Simulation summary

LC-ωPBE-D3(BJ)/SMD//B3LYP-D4 gives the aqueous cleavage of the Si-O bond of Si(OH)2F-OSi(OH)3 (a cluster model of SiO2) by HCl (3 further explicit waters, etchant at 1 mol/L, its parts already together, associative path) (remark: this method missed its lab check; the change with temperature is unreliable) a log10 of the Eyring rate per bond in s⁻¹ (80 °C, 1 mol/L of preassociated etchant) of -1.1.
LC-ωPBE-D3(BJ)/SMD//B3LYP-D4 gives NH3-assisted hydrolysis of the Si–O bond in the SiO2 cluster model Si(OH)F2-OSiH3 in aqueous solution (3 further explicit waters, etchant at 1 mol/L, associative path) (remark: this method missed its lab check; the change with temperature is unreliable) a log10 of the Eyring rate per bond in s⁻¹ (80 °C, 1 mol/L of etchant) of 3.2.
ωB97M-V/C-PCM//B3LYP-D4 predicts that the aqueous cleavage of the Si-N bond of Si(OH)2F-NHSiH3 (a cluster model of silicon nitride) by water (helped by H3PO4) (3 further explicit waters, etchant at 1 mol/L, associative path) (remark: this method missed its lab check; the change with temperature is unreliable; ωB97M-V's Si-N barriers are far below those from measured etch rates) has a log10 of the Eyring rate per bond in s⁻¹ (80 °C, 1 mol/L of etchant) of 4.7 and a log10 of the Eyring rate per bond in s⁻¹ (160 °C, 1 mol/L of etchant) of 4.1.
r²SCAN-D4/SMD//B3LYP-D4 gives aqueous-phase scission of the silicon–oxygen bond in Si(OH)3-OSiF3 (a molecular model for SiO2) by HF (3 further explicit waters, etchant at 1 mol/L, associative path) (remark: this method missed its lab check; the change with temperature is unreliable) a log10 of the Eyring rate per bond in s⁻¹ (80 °C, 1 mol/L of etchant) of 6.0.
r²SCAN-D4/SMD//B3LYP-D4 gives hydrolysis of the Si–O bond in the SiO2 cluster model Si(OSiH3)(OH)2-OSiH3 by H2O in aqueous solution (3 further explicit waters, in pure water, associative path) (remark: this method missed its lab check; the change with temperature is unreliable) a log10 of the Eyring rate per bond in s⁻¹ (80 °C, in pure water) of -0.3 and a log10 of the Eyring rate per bond in s⁻¹ (160 °C, in pure water) of 0.2.
PBE0-D3(BJ)/SMD//B3LYP-D4 predicts that H2F3⁻ attack on a Si(OH)2F-OSi(OH)3 cluster representing SiO2 with Si–O bond rupture in aqueous medium (3 further explicit waters, etchant at 1 mol/L, associative path) (remark: this method missed its lab check; the change with temperature is unreliable) has a log10 of the Eyring rate per bond in s⁻¹ (80 °C, 1 mol/L of etchant) of 7.1.
ωB97M-V/C-PCM//B3LYP-D4 predicts that aqueous-phase scission of the tin–oxygen bond in Sn(OH)3-OSn(OH)3 (a molecular model for SnO2) by the F⁻ ion (6 further explicit waters, etchant at 1 mol/L, a path on which the metal first binds the new group) (remark: this method missed its lab check; the change with temperature is unreliable; rough, as its top isn't a saddle; a lower path may exist; the metal has fewer neighbors than in many solids, so may react far more easily than its film; the metal may hold too few waters; ωB97M-V's barriers on metals are below measured ones; forms with a further bridge, which can be much lower, were left out) has a log10 of the Eyring rate per bond in s⁻¹ (80 °C, 1 mol/L of etchant) of -0.8.
PBE0-D3(BJ)/SMD//B3LYP-D4 predicts that the oxidation of the Si–C bond in Si(OH)3-CH3 (a cluster model of a low-k organosilicate dielectric) by aqueous H2SO5 (3 further explicit waters, etchant at 1 mol/L, its parts already together, multistep oxidation) (remark: this method missed its lab check; the change with temperature is unreliable) has a log10 of the Eyring rate per bond in s⁻¹ (80 °C, 1 mol/L of preassociated etchant) of -9.2 and a log10 of the Eyring rate per bond in s⁻¹ (130 °C, 1 mol/L of preassociated etchant) of -7.8.
r²SCAN-D4/SMD//B3LYP-D4 predicts that aqueous-phase scission of the titanium–oxygen bond in Ti(OH)3-OTi(OH)3 (a molecular model for TiO2) by NH3 (3 further explicit waters, etchant at 1 mol/L, a path on which the metal first binds the new group) (remark: this method missed its lab check; the change with temperature is unreliable; the metal has fewer neighbors than in many solids, so may react far more easily than its film; the metal may hold too few waters; ωB97M-V's barriers on metals are below measured ones; forms with a further bridge, which can be much lower, were left out) has a log10 of the Eyring rate per bond in s⁻¹ (80 °C, 1 mol/L of etchant) of 3.8.
r²SCAN-D4/SMD//B3LYP-D4 predicts that the aqueous cleavage of the Si-O bond of Si(OH)-O at a corner of the prism Si6O9, on the edge between its two triangles, whose other corners bear H (a cluster model of SiO2) by water (helped by H3PO4) (3 further explicit waters, etchant at 1 mol/L, associative path) (remark: this method missed its lab check; the change with temperature is unreliable) has a log10 of the Eyring rate per bond in s⁻¹ (80 °C, 1 mol/L of etchant) of -1.8 and a log10 of the Eyring rate per bond in s⁻¹ (160 °C, 1 mol/L of etchant) of -1.3.
r²SCAN-D4/SMD//B3LYP-D4 predicts that the aqueous cleavage of the Al-O bond of Al(OH)2(H2O)-OAl(OH)2(H2O) (a cluster model of Al2O3) by oxalic acid (3 further explicit waters, etchant at 1 mol/L, a path on which the metal first binds the new group) (remark: this method missed its lab check; the change with temperature is unreliable; the metal has fewer neighbors than in many solids, so may react far more easily than its film; the metal may hold too few waters; ωB97M-V's barriers on metals are below measured ones; forms with a further bridge, which can be much lower, were left out) has a log10 of the Eyring rate per bond in s⁻¹ (80 °C, 1 mol/L of etchant) of 1.9.
DLPNO-CCSD(T)/CBS//B3LYP-D4 plus ωB97M-V/SMD solvation gives the aqueous oxidation of the Si-H bond of Si(SiH3)F2-H (a cluster model of silicon) by H2O2 (3 further explicit waters, etchant at 1 mol/L, multistep oxidation) (remark: this method missed its lab check; the change with temperature is unreliable) a log10 of the Eyring rate per bond in s⁻¹ (80 °C, 1 mol/L of etchant) of -2.7.
r²SCAN-D4/SMD//B3LYP-D4 predicts that the aqueous cleavage of the Si-C bond of Si(OH)3-CH2NH2 (a cluster model of a low-k film, as made or after a plasma) by F⁻ (3 further explicit waters, etchant at 1 mol/L, associative path) (remark: this method missed its lab check; the change with temperature is unreliable) has a log10 of the Eyring rate per bond in s⁻¹ (80 °C, 1 mol/L of etchant) of -3.7.
PBE0-D3(BJ)/SMD//B3LYP-D4 gives cleavage of the Si–O bond in Si(CH3)(OH)2-OSiH3, a molecular model of low-k organosilicate glass, by aqueous H3PO4 + H3O⁺ (3 further explicit waters, etchant at 1 mol/L, its parts already together, associative path) (remark: this method missed its lab check; the change with temperature is unreliable) a log10 of the Eyring rate per bond in s⁻¹ (80 °C, 1 mol/L of preassociated etchant) of 0.7 and a log10 of the Eyring rate per bond in s⁻¹ (160 °C, 1 mol/L of preassociated etchant) of 0.9.
PBE0-D3(BJ)/SMD//B3LYP-D4 gives the aqueous cleavage of the Si-O bond of Si(OH)2F-OSiH3 (a cluster model of SiO2) by water (helped by NH3) (3 further explicit waters, etchant at 1 mol/L, associative path) (remark: this method missed its lab check; the change with temperature is unreliable) a log10 of the Eyring rate per bond in s⁻¹ (80 °C, 1 mol/L of etchant) of 4.8.
PBE0-D3(BJ)/SMD//B3LYP-D4 gives the rupture of the Si–N bond of Si(NHSiH3)2(OH)-NHSiH3 (a molecular model of silicon nitride) by the OH⁻ anion together with the N(CH3)4⁺ cation in water (3 further explicit waters, etchant at 1 mol/L, its parts already together, associative path) (remark: this method missed its lab check; the change with temperature is unreliable; ωB97M-V's Si-N barriers are far below those from measured etch rates) a log10 of the Eyring rate per bond in s⁻¹ (80 °C, 1 mol/L of preassociated etchant) of 3.1.
PBE0-D3(BJ)/SMD//B3LYP-D4 predicts that Si–N bond cleavage by aqueous HF2⁻ in the silicon nitride cluster model Si(NH2)(OH)2-NH2 (3 further explicit waters, etchant at 1 mol/L, associative path) (remark: this method missed its lab check; the change with temperature is unreliable; ωB97M-V's Si-N barriers are far below those from measured etch rates) has a log10 of the Eyring rate per bond in s⁻¹ (80 °C, 1 mol/L of etchant) of 5.3.
PBE0-D3(BJ)/SMD//B3LYP-D4 gives the oxidation of the Ge–H bond in the SiGe cluster model Ge(SiH3)2F–H by H2O2 in aqueous solution (3 further explicit waters, etchant at 1 mol/L, multistep oxidation) (remark: this method missed its lab check; the change with temperature is unreliable; ωB97M-V's barriers for Ge and SiGe are far above those from measured etch rates) a log10 of the Eyring rate per bond in s⁻¹ (80 °C, 1 mol/L of etchant) of -7.6.
r²SCAN-D4/SMD//B3LYP-D4 predicts that the aqueous oxidation of the Si-Ge bond of SiH(OH)2-GeH3 (a cluster model of SiGe) by H2O2 (3 further explicit waters, etchant at 1 mol/L, multistep oxidation) (remark: this method missed its lab check; the change with temperature is unreliable; ωB97M-V's barriers for Ge and SiGe are far above those from measured etch rates) has a log10 of the Eyring rate per bond in s⁻¹ (80 °C, 1 mol/L of etchant) of 2.1.
LC-ωPBE-D3(BJ)/SMD//B3LYP-D4 gives B–O bond breaking by HF2⁻(aq) in the B(OH)2-OSi(OH)3 cluster model of borosilicate glass (3 further explicit waters, etchant at 1 mol/L, associative path) (remark: this method missed its lab check; the change with temperature is unreliable; a lower path may exist) a log10 of the Eyring rate per bond in s⁻¹ (80 °C, 1 mol/L of etchant) of 5.0.
ωB97M-V/C-PCM//B3LYP-D4 gives H3PO4-assisted hydrolysis of the Si–O bond in the SiO2 cluster model Si(OH)2F-OSiH3 in aqueous solution (3 further explicit waters, etchant at 1 mol/L, associative path) (remark: this method missed its lab check; the change with temperature is unreliable) a log10 of the Eyring rate per bond in s⁻¹ (80 °C, 1 mol/L of etchant) of 1.8 and a log10 of the Eyring rate per bond in s⁻¹ (160 °C, 1 mol/L of etchant) of 1.6.
ωB97M-V/C-PCM//B3LYP-D4 gives the aqueous cleavage of the Si-O bond of Si(OH)F2-OSiH3 (a cluster model of SiO2) by H3PO4 with H3O⁺ (3 further explicit waters, etchant at 1 mol/L, its parts already together, associative path) (remark: this method missed its lab check; the change with temperature is unreliable) a log10 of the Eyring rate per bond in s⁻¹ (80 °C, 1 mol/L of preassociated etchant) of 0.9 and a log10 of the Eyring rate per bond in s⁻¹ (160 °C, 1 mol/L of preassociated etchant) of 1.2.
r²SCAN-D4/SMD//B3LYP-D4 gives the aqueous oxidation of the Si-Si bond of SiH2(OH)-Si(SiH3)(GeH3)2 (a cluster model of SiGe) by peracetic acid (3 further explicit waters, etchant at 1 mol/L, multistep oxidation) (remark: this method missed its lab check; the change with temperature is unreliable) a log10 of the Eyring rate per bond in s⁻¹ (80 °C, 1 mol/L of etchant) of 0.3.
r²SCAN-D4/SMD//B3LYP-D4 gives Si–O bond scission by water in the aqueous phase for silicon oxynitride modeled as the SiF3-OSi(NH2)3 cluster (3 further explicit waters, in pure water, associative path) (remark: this method missed its lab check; the change with temperature is unreliable; a lower path may exist) a log10 of the Eyring rate per bond in s⁻¹ (80 °C, in pure water) of 5.1 and a log10 of the Eyring rate per bond in s⁻¹ (160 °C, in pure water) of 6.6.